Crystal  Symmetry  Functional  Remark  Lowest Γ-point phonon frequency excluding acoustic modes (imaginary reported as negative) [cm^-1]
ScCu2InO4  C2/m  DFT (LDA)  -  68.48
MoSeTe  P6_3mc  DFT (LDA)  -  27.03
MgCdZn2Te4  Cm  DFT (PBE)  -  35.22
Zn2Hg2S3Se  P3m1  Stillinger-Weber (force field)  -  43.71
Cu2GaBi  P-6m2  DFT (PBEsol)  -  104.6
LuYPCl  R3m  PET-OMAD-S (machine-learned potential)  doubtful: it relaxed to a cell whose proportions differ from the given one's by over 8%  91.78
CrPdSb2  P-3m1  DFT (PBEsol)  -  123.8
Zn5S4Te  I-4m2  PET-OMat-S (machine-learned potential)  -  47.56
Sn2Ge3S2Te3  Cm  PET-MAD-S 1.6 (machine-learned potential)  -  41.50
ordered In0.5Ga0.5Se  P-3m1  PBE+D3(BJ)  -  12.13
NbTi4N5  Immm  PET-OMat-S (machine-learned potential)  -  129.6
MnFe2Ni  P4/mmm  MEAM (force field)  -  126.8
MoSiC2  R3m  MACE-MPA-0 (machine-learned potential)  -  141.2
NbHf5C6  C2/m  PET-MAD-S 1.6 (machine-learned potential)  -  117.9
AlInCaO4  R3m  DFT (PBEsol)  -  86.73
GaInSe3  R3m  PET-OMat-S+D3(BJ) (machine-learned potential)  -  30.94
Cu2InSb  P-6m2  AM05  -  112.6
MoNbN2  P-6m2  SevenNet-l3i5 (machine-learned potential)  -  113.8
CdHgZn3S5  R3m  DFT (PBEsol)  -  23.20
GaBP2  P3m1  PET-OMat-S (machine-learned potential)  -  124.8
SnMg2SiN4  I-4  DFT (PBEsol)  -  225.7
PdTiSi2  Pmc2_1  MACE-MPA-0 (machine-learned potential)  -  47.81
Zn3Cd2S4Se  R3m  PET-OMat-S+D3(BJ) (machine-learned potential)  -  31.16
Fe2GaN3  Imm2  PET-OMat-S (machine-learned potential)  -  150.0
ordered Ta0.5Nb0.5C  P4/mmm  DFT (LDA)  -  187.1
ZnHgCdTe3  Imm2  DFT (PBE)  -  25.19
VTaP2  Imm2  MACE-MPA-0 (machine-learned potential)  -  160.2
Ta2HfC3  I4/mmm  PET-OMAD-S (machine-learned potential)  -  126.7
Sn3MgO4  I4mm  SevenNet-0+D3(BJ) (machine-learned potential)  -  63.10
CdPbTe2  R-3m  DFT (PBEsol)  -  54.97
Al3PAs2  P3m1  DFT (PBE)  -  68.10
NbSiC2  R3m  DFT (PBEsol)  -  136.8